Calculated properties

| compound | system | theory | remark | result |
|---|---|---|---|---|
| HfSiO4 glass | one He atom, at one cell's lowest site, centred 3.36 Å from the nearest atom of the undisturbed glass, closest contact He to O 3.36 Å | r2SCAN+rVV10 | not checked against measurements; a learned potential made the glass | binding energy of the dissolved species in the host (free gas as zero, negative if bound) -0.05 eV; ZPE correction to the solution energy 0.01 eV |
| amorphous In-Ga-Zn oxide (In:Ga:Zn = 1:3:6) | O atom (neighbours Ga at 1.82 Å (which has 4 O), Ga at 1.86 Å (3 O), Zn at 1.99 Å (4 O); 2.97 Å from the defect) at an O vacancy holding one H (charge 0; as H on metal; the missing O was bonded to 1 In, 2 Ga and 1 Zn; nearest metals Ga at 1.7 Å, Ga at 1.9 Å, Zn at 1.9 Å, In at 2.6 Å and Ga at 3.2 Å) | r²SCAN | not checked against measurements; a learned potential made the glass; this form is never the stable one in HSE06 | ¹⁷O isotropic hfcc -46.6 MHz; smallest-magnitude principal value of the ¹⁷O hyperfine tensor -31.7 MHz; principal value of A(¹⁷O) with the second-largest magnitude -32.0 MHz; principal ¹⁷O hyperfine coupling constant of largest magnitude -76.1 MHz |